DFT results

crystal, space group, system, method, result, experiment
SmCr4Al8 intermetallic, "I4/mmm, tetragonal", -, r2SCAN+rVV10, density 4.50 g/cm³; energy above competing phases 0 meV/atom; states at Fermi level 0.27 per eV per atom, -
Bi7Ge8NbTe20, Cm, -, r2SCAN+rVV10, density 7.01 g/cm³; energy above competing phases 73 meV/atom; cohesive energy 3.13 eV/atom, -
YPt2Zn3 intermetallic, "P6/mmm, hexagonal", -, DFT (r2SCAN), density 10.99 g/cm³; energy above competing phases -8 meV/atom; cohesive energy 4.12 eV/atom; states at Fermi level 0.44 per eV per atom, -
niobium telluride NbTe2, "P2_1/m, monoclinic", nonmagnetic calculation, r2SCAN+rVV10, density 7.00 g/cm³; cohesive energy 4.41 eV/atom; states at Fermi level 0.606 per eV per atom, NbTe2 (hexagonal): density = 7.6 g/cm³ (298 K)
lanthanum iridium palladium germanide La2IrPd3Ge4, "P4mm, tetragonal", -, DFT (r2SCAN), density 9.28 g/cm³; energy above competing phases 4 meV/atom; cohesive energy 5.16 eV/atom; states at Fermi level 0.55 per eV per atom, -
Pr6SiP4, "Cmcm, orthorhombic", -, r2SCAN+rVV10, density 5.44 g/cm³; energy above competing phases 4 meV/atom; states at Fermi level 0.28 per eV per atom, -
2H-MoS2, "P6_3/mmc, hexagonal", -, r2SCAN+D4, density 4.88 g/cm³; energy above competing phases -255 meV/atom, "density = 5.06 g/cm³ (hexagonal, molybdenite, 288 K)"
Zr3Co8Cu intermetallic, "R3m, rhombohedral", -, DFT (r2SCAN), density 8.37 g/cm³; energy above competing phases 47 meV/atom; cohesive energy 5.07 eV/atom; states at Fermi level 0.97 per eV per atom, -
CoSbSe, "P2/m, monoclinic", -, DFT (r2SCAN), density 7.62 g/cm³; energy above competing phases 122 meV/atom; cohesive energy 3.44 eV/atom; states at Fermi level 0.44 per eV per atom, "CoSbSe (marcasite type, Pnnm): density = 7.68 g/cm³ (298 K, X-ray density)"
zirconium tantalum carbide ZrTaC2, "R-3m, rhombohedral", -, DFT (r2SCAN), density 10.26 g/cm³; energy above competing phases -18 meV/atom; cohesive energy 8.09 eV/atom; states at Fermi level 0.27 per eV per atom, -
K2Ge2O5, "C2/c, monoclinic", -, r2SCAN+rVV10, density 3.25 g/cm³; energy above competing phases 53 meV/atom; cohesive energy 4.62 eV/atom, -
platinum bismuth antimonide PtBiSb, "P2_13, cubic", -, r2SCAN+rVV10, density 12.11 g/cm³; energy above competing phases 10 meV/atom; cohesive energy 4.21 eV/atom; states at Fermi level 0.17 per eV per atom, -
scandium nickel iridium boride Sc2NiIr5B2, "P4/mbm, tetragonal", nonmagnetic calculation, DFT (r2SCAN), density 14.41 g/cm³; cohesive energy 6.81 eV/atom; states at Fermi level 0.575 per eV per atom, -
Bi3PdGe6O18, "P1, triclinic", -, DFT (r2SCAN), density 5.82 g/cm³; energy above competing phases 101 meV/atom; cohesive energy 4.54 eV/atom, -
Au2InBi intermetallic, "Pm, monoclinic", -, DFT (r2SCAN), density 12.89 g/cm³; energy above competing phases 46 meV/atom; cohesive energy 2.99 eV/atom; states at Fermi level 0.38 per eV per atom, -
NaTiO(AsO4), "P2_1/c, monoclinic", -, r2SCAN+rVV10, density 3.95 g/cm³; energy above competing phases -38 meV/atom; cohesive energy 5.28 eV/atom, -
indium carbide In4C3, "I-43d, cubic", -, r2SCAN+rVV10, density 6.18 g/cm³; cohesive energy 3.87 eV/atom, -
gadolinium indium oxide Gd3InO6, "R-3, rhombohedral", -, r2SCAN+rVV10, density 7.60 g/cm³; energy above competing phases 8 meV/atom; cohesive energy 6.56 eV/atom, -
Ag8In8Te15Cl, C2, -, HSEsol, density 5.85 g/cm³; energy above competing phases 50 meV/atom, -
copper indium tin sulfide Cu7In8SnS16, "I-4, tetragonal", -, r2SCANh, density 4.65 g/cm³; energy above competing phases 83 meV/atom, -
molybdenum chromium boride Mo2CrB2, "P4/mbm, tetragonal", -, DFT (r2SCAN), density 8.33 g/cm³; energy above competing phases -10 meV/atom; cohesive energy 5.84 eV/atom; states at Fermi level 0.50 per eV per atom, -
barium manganese oxide Ba2MnO4, "I4/mmm, tetragonal", -, DFT (r2SCAN), density 6.41 g/cm³; energy above competing phases 30 meV/atom; cohesive energy 5.32 eV/atom, -
hafnium nickel nitride Hf4NiN2, "Cmcm, orthorhombic", -, DFT (r2SCAN), density 13.17 g/cm³; energy above competing phases 0 meV/atom; cohesive energy 6.99 eV/atom; states at Fermi level 0.48 per eV per atom, -
Ti2SiC, P63/mmc, -, DFT (r2SCAN), density 4.38 g/cm³; energy above competing phases 32 meV/atom; cohesive energy 6.27 eV/atom; states at Fermi level 0.35 per eV per atom, -